Computed values

We ran HSE on Cl adatom on freestanding monolayer 1T-ZrSe$_2$ (remark: such sites, shapes and spins missed their lab check) and found that its net spin moment (charge +1) is 0.0 μB, its distance from the Cl atom to its nearest neighbour, Zr (charge +1) is 2.64 Å, its Bader charge of the Cl atom (charge +1) is -0.65 e, its net spin moment (charge -1) is 0.0 μB, its distance from the Cl atom to its nearest neighbour, Zr (charge -1) is 2.45 Å and its height of the Cl atom above the sheet's outer atomic plane (charge -1) is 1.74 Å.
When Nb on B's site in free-standing monolayer h-BN is calculated with HSE (remark: such sites, shapes and spins missed their lab check), the net spin moment (charge 0) is 2 μB, the distance from the Nb atom to its nearest neighbour, N (charge 0) is 1.96 Å, the Bader charge of the Nb atom (charge 0) is 1.62 e, the net spin moment (charge -1) is 3 μB, the distance from the Nb atom to its nearest neighbour, N (charge -1) is 2.03 Å and the Bader charge of the Nb atom (charge -1) is 1.09 e.
We ran HSE on H interstitial near the amorphous HfO$_2$/amorphous InGaZn$_4$O$_7$ interface (6.4 Å into the amorphous InGaZn4O7 from interface 2, bonded to 1 O at charge +1, bonded to 1 Ga at charge -1) (remark: one site in one model) and found that its net spin moment (charge state -1) is 0.00 μB, its length of the H atom's shortest bond, to Ga (charge state -1) is 1.601 Å and its intrinsic atomic orbital (IAO) charge of the H atom (charge state -1) is -0.23 e.
We ran r²SCAN+rVV10 on a single O atom on a freestanding h-BN monolayer with one B vacancy (at the transition state for passing through) (remark: a lower path may be missing) and found that its net spin moment is 1 μB.
When substitutional Ni on the W site in freestanding 2H-WS$_2$ monolayer is calculated with HSE (remark: the spin is unsure; such sites, shapes and spins missed their lab check), the net spin moment (charge +1) is 3 μB and the net spin moment (charge 0) is 4 μB.
When an N vacancy near the Si$_3$N$_4$/Al$_{0.25}$Ga$_{0.75}$N interface, polar faces of Al$_{0.25}$Ga$_{0.75}$N (3.7 Å into the amorphous Si3N4 from interface 2, the N face, (000-1), of Al0.25Ga0.75N against Si3N4, at a site bonded to 3 Si) is calculated with HSE (remark: one site in one model), the net spin moment (charge state +1) is 0.00 μB and the shortest distance across the vacancy, Si-Si (charge state +1) is 2.49 Å.
We ran HSE on a Ga vacancy near the interface of Al2O3 on GaN(0001) (1.6 Å into the GaN from interface 2, the N face, (000-1), of GaN against Al2O3, at a site bonded to 4 N) (remark: one site in one model) and found that its net spin moment (charge state -3) is 0.00 μB and its shortest distance across the vacancy, N-N (charge state -3) is 3.45 Å.
When a Si vacancy near the interface of HfO2 on Si(001) (8.5 Å into the Si from interface 1, the upper (001) face of Si against HfO2, at a site bonded to 4 Si) is calculated with HSE (remark: one site in one model), the net spin moment (charge state 0) is 0.00 μB and the shortest distance across the vacancy, Si-Si (charge state 0) is 2.98 Å.
We ran HSE on H added to a threefold-coordinated C atom (bonded to three Si) near the interface of SiO$_2$ with the polar surfaces of 4H-SiC (1.0 Å into the 4H-SiC from interface 2, the C face, (000-1), of 4H-SiC against SiO2) (remark: one site in one model) and found that its net spin moment (charge state 0) is 0.00 μB.
When a near-interfacial (V_O + S) defect in the a-Al$_2$O$_3$/bixbyite In$_2$O$_3$(001) heterostructure (0.0 Å into the bixbyite In2O3 from interface 1) is calculated with HSE (remark: one site in one model), the net spin moment (charge state 0) is 0.00 μB, the length of the S atom's shortest bond, to Al (charge state 0) is 2.237 Å and the intrinsic atomic orbital (IAO) charge of the S atom (charge state 0) is -0.34 e.
We ran HSE on an O vacancy near the interface between monoclinic HfO$_2$(001) and amorphous SiO$_2$, HfO$_2$ on top (3.5 Å into the amorphous SiO2 from interface 2, at a site bonded to 2 Si) (remark: one site in one model) and found that its net spin moment (charge state +1) is 1 μB, its shortest distance across the vacancy, Si-Si (charge state +1) is 2.65 Å and its largest Hirshfeld spin of one atom, on Si (charge state +1) is 0.37 μB.
We ran HSE on an O vacancy with added N near the interface of amorphous SiO2 on amorphous InGaZnO4 (2.2 Å into the amorphous InGaZnO4 from interface 1) (remark: one site in one model) and found that its net spin moment (charge state +4) is 1 μB, its length of the N atom's shortest bond, to O (charge state +4) is 1.282 Å, its intrinsic atomic orbital (IAO) charge of the N atom (charge state +4) is 0.15 e and its largest Hirshfeld spin of one atom, on N (charge state +4) is 0.56 μB.
We ran HSE on nitrogen vacancy near the SiO$_2$/GaN(1$\bar{1}$00) interface (6.2 Å into the GaN from interface 2, at a site bonded to 4 Ga) (remark: one site in one model) and found that its net spin moment (charge state +1) is 0.00 μB and its shortest distance across the vacancy, Ga-Ga (charge state +1) is 3.15 Å.
We ran HSE on a Si dangling bond (backed by three Si, a centre of the Pb family) near the interface of structural model 2 of the Si(110)/SiO$_2$ interface (2.2 Å into the Si from interface 2) (remark: one site in one model) and found that its net spin moment (charge state -1) is 0.00 μB, its length of the Si atom's shortest bond, to Si (charge state -1) is 2.298 Å and its intrinsic atomic orbital (IAO) charge of the Si atom (charge state -1) is -0.28 e.
We ran HSE on V_O near the a-HfO$_2$/a-Al$_2$O$_3$ interface (3.0 Å into the amorphous HfO2 from interface 2, at a site bonded to 2 Hf) (remark: one site in one model) and found that its net spin moment (charge state +2) is 0.00 μB and its shortest distance across the vacancy, Hf-Hf (charge state +2) is 4.46 Å.
We ran HSE on V_O near the a-Al$_2$O$_3$/a-InGaZn$_4$O$_7$ interface (5.0 Å into the amorphous InGaZn4O7 from interface 2, at a site bonded to 1 Ga + 3 In + 1 Zn) (remark: one site in one model) and found that its net spin moment (charge state 0) is 0.00 μB and its shortest distance across the vacancy, Ga-In (charge state 0) is 3.04 Å.
We ran HSE on a vacancy of Pt beside a vacancy of Se in free-standing monolayer 1T-PtSe2 (remark: the spin is unsure; may be a broken-symmetry spin state; such sites, shapes and spins missed their lab check) and found that its net spin moment (charge +2) is 0.0 μB.
When Bi_Sn in free-standing monolayer 1T-SnS$_2$ is calculated with HSE (remark: such sites, shapes and spins missed their lab check), the net spin moment (charge +2) is 1 μB, the distance from the Bi atom to its nearest neighbour, S (charge +2) is 2.64 Å, the Bader charge of the Bi atom (charge +2) is 1.40 e, the net spin moment (charge +1) is 0.0 μB, the distance from the Bi atom to its nearest neighbour, S (charge +1) is 2.60 Å and the Bader charge of the Bi atom (charge +1) is 1.56 e.
When one B atom on free-standing monolayer h-BN with a divacancy (where it lands) is calculated with rev-vdW-DF2 on r²SCAN+rVV10 geometries, the net spin moment is 1 μB.
When a single Se interstitial in the interior of a freestanding, 4% biaxially tensile-strained 2H-WSe$_2$ monolayer is calculated with HSE (remark: the same atoms are lower as another defect; such sites, shapes and spins missed their lab check), the net spin moment (charge +2) is 0.0 μB and the net spin moment (charge +1) is 1 μB.
We ran HSE on a vacant Si site near the interface between a pseudomorphic Si$_{0.75}$Ge$_{0.25}$ layer and its Si(001) substrate (2.1 Å into the Si0.75Ge0.25 from interface 1, at a site bonded to 4 Si) (remark: one site in one model) and found that its net spin moment (charge state +1) is 1 μB, its shortest distance across the vacancy, Si-Si (charge state +1) is 2.95 Å and its largest Hirshfeld spin of one atom, on Si (charge state +1) is 0.39 μB.
When V_O near the a-Al$_2$O$_3$/a-InGaZnO$_4$ interface (3.9 Å into the amorphous InGaZnO4 from interface 2, at a site bonded to 3 Ga + 1 Zn) is calculated with HSE (remark: one site in one model), the net spin moment (charge state +1) is 1 μB, the shortest distance across the vacancy, Ga-Zn (charge state +1) is 2.78 Å and the largest Hirshfeld spin of one atom, on Ga (charge state +1) is 0.27 μB.
We ran HSE on interstitial H near the interface of amorphous Al2O3 on amorphous InGa3Zn2O8 (6.4 Å into the amorphous InGa3Zn2O8 from interface 1, bonded to 1 O at charge +1, bonded to 2 Zn at charge -1) (remark: one site in one model) and found that its net spin moment (charge state +1) is 0.00 μB, its length of the H atom's shortest bond, to O (charge state +1) is 0.964 Å and its intrinsic atomic orbital (IAO) charge of the H atom (charge state +1) is 0.38 e.
We ran HSE on substitutional Cr on the Te site in freestanding 2H-MoTe$_2$ monolayer (remark: may be a broken-symmetry spin state; such sites, shapes and spins missed their lab check) and found that its net spin moment (charge 0) is 4 μB and its net spin moment (charge -1) is 3 μB.
When V_O near the a-HfO$_2$/a-In$_3$GaZn$_2$O$_8$ interface (0.5 Å into the amorphous In3GaZn2O8 from interface 1, at a site bonded to 1 Ga + 1 Hf + 1 Zn) is calculated with HSE (remark: one site in one model), the net spin moment (charge state 0) is 0.00 μB and the shortest distance across the vacancy, Ga-Zn (charge state 0) is 2.48 Å.
We ran HSE06+D3(BJ) on V_O near the interface of amorphous HfO$_2$ deposited on monolayer MoS$_2$ (4.2 Å into the amorphous HfO2 from interface 1, at a site bonded to 3 Hf) (remark: one site in one model) and found that its net spin moment (charge state 0) is 0.00 μB and its shortest distance across the vacancy, Hf-Hf (charge state 0) is 3.43 Å.
When interstitial Ru in a-Si:H with 10 at.% H (charge +2, mean over cells' lowest sites) is calculated with r²SCAN (remark: a learned potential made the glass; charge or spin leaves the guest in some cells), the net spin moment is 0 μB.
We ran HSE on an N dangling bond (backed by three Al) with added H near the interface of Al2O3 on Al0.25Ga0.75N(0001) (1.3 Å into the Al0.25Ga0.75N from interface 2, the N face, (000-1), of Al0.25Ga0.75N against Al2O3) (remark: one site in one model) and found that its net spin moment (charge state 0) is 0.00 μB.
When a missing oxygen atom near the interface of o-Hf$_{0.5}$Zr$_{0.5}$O$_2$(100) on a-SiO$_2$ (3.0 Å into the orthorhombic Hf0.5Zr0.5O2 from interface 1, at a site bonded to 2 Hf + 2 Zr) is calculated with HSE (remark: one site in one model), the net spin moment (charge state -1) is 1 μB, the shortest distance across the vacancy, Zr-Hf (charge state -1) is 3.42 Å and the largest Hirshfeld spin of one atom, on Zr (charge state -1) is 0.52 μB.
We ran HSE on an O vacancy near the Al$_2$O$_3$/4H-SiC(0001) interface (3.1 Å into the amorphous Al2O3 from interface 2, the C face, (000-1), of 4H-SiC against Al2O3, at a site bonded to 3 Al) (remark: one site in one model) and found that its net spin moment (charge state +1) is 1 μB, its shortest distance across the vacancy, Al-Al (charge state +1) is 3.01 Å and its largest Hirshfeld spin of one atom, on Al (charge state +1) is 0.40 μB.
When an O dangling bond (backed by one Al) near the interface of amorphous Al2O3 on monolayer MoS2 (0.3 Å into the amorphous Al2O3 from interface 2) is calculated with HSE06+D3(BJ) (remark: one site in one model), the net spin moment (charge state -1) is 0.00 μB, the length of the O atom's shortest bond, to Al (charge state -1) is 1.713 Å and the intrinsic atomic orbital (IAO) charge of the O atom (charge state -1) is -1.00 e.
We ran HSE on interstitial hydrogen near the interface of a HfO$_2$/SiO$_2$ stack on Si$_{0.75}$Ge$_{0.25}$(001) strained to the Si lattice (1.0 Å into the Si0.75Ge0.25 from interface 1, the upper (001) face of Si0.75Ge0.25 against SiO2, bonded to 2 Si at charge +1, bonded to 1 Si at charge -1) (remark: one site in one model; its depth differs with its charge) and found that its net spin moment (charge state -1) is 0.00 μB, its length of the H atom's shortest bond, to Si (charge state -1) is 1.499 Å and its intrinsic atomic orbital (IAO) charge of the H atom (charge state -1) is -0.19 e.